DFT results

interstitial N near the interface of SiO2 on Si3N4, 1.2 Å into the amorphous SiO2 from interface 1, bonded to 1 N at charge +3, bonded to 3 Si at charge -3 | HSE06 hybrid DFT (remark: one site in one model; the defect moves or rebonds away from this site) | total spin magnetization in charge state -2 1 Bohr magnetons | d(N–Si), shortest bond of the N atom, q = -2 1.661 Å | IAO partial charge on N (charge state -2) -1.17 e | Hirshfeld spin on the main spin-bearing atom, N, q = -2 0.68 Bohr magnetons
As dangling bond (backed by one Al, one Ga and one In) with S in place of the As near the interface of Al2O3 on As-terminated In0.5Ga0.5As(001), 1.1 Å deep in In₀.₅Ga₀.₅As, interface 1, top As-terminated In₀.₅Ga₀.₅As(001)/Al₂O₃ interface | HSE06 hybrid DFT (remark: one site in one model) | total spin magnetization in charge state 0 0.00 Bohr magnetons | d(S–Al), shortest bond of the S atom, q = 0 2.265 Å | IAO partial charge on S (charge state 0) -0.36 e